First-principles data

orthorhombic Hf-Zr-Al compound Hf₆ZrAl (No. 38); r²SCAN; bulk resistivity times mean free path along the axis where the product is largest 24.5 ×10⁻¹⁶ Ω m²
monoclinic Sb₂O₂(CO₃) (No. 8); r2SCAN+rVV10; volume per atom 14.1 Å3/atom